First-principles data

| Formula | System | Method | Remark | Result |
|---|---|---|---|---|
| am-InGaZnO4 with a surface OH concentration of 6.9 per nm² | N atom (bonded to 2 C and Si; accepting an H bond from O) of intact adsorbed SiH(NMe2)3, coverage 0.86 × 10¹⁴ cm⁻² | r2SCAN ΔSCF on r2SCAN+rVV10 geometries | its lab check passed, but had no case like this; one small patch, and a learned potential made the glass; the surface is metastable, as it has a lower form; at best metastable, as a reacted form is lower | N 1s binding energy (referenced to the vacuum level of the adsorbate-free surface, calibrated to one measured line) 403.30 eV |
| a-Ga2O3 | Ga atom (neighbours O at 1.90, 1.94, 1.95, 1.97, 1.99 and 2.21 Å; nearest metal Ga at 2.94 Å; 4.88 Å from the defect) at an O vacancy (charge +1; the missing O was bonded to 3 Ga; nearest metals Ga at 1.9 Å, Ga at 2.0 Å, Ga at 2.2 Å, Ga at 3.1 Å and Ga at 3.3 Å) | HSE06 on r2SCAN geometries | a learned potential made the glass; this form is never the stable one in HSE06 | s-orbital spin population in the atom's PAW sphere 0.003 electrons; p-electron spin moment of the atom within its PAW sphere 0.002 electrons; spin-up minus spin-down d occupation in the atom's PAW sphere 0.001 electrons |